Calculated properties

Sb2SSeTe (R3m), sheet, 3 layers by PBE+D3(BJ) (remark: doubtful) → electron affinity 4.49 eV
(001) Ruddlesden-Popper Ba2SnO4 surface, 19.8 Å thick by HSE06@PBE → electron affinity 0.90 eV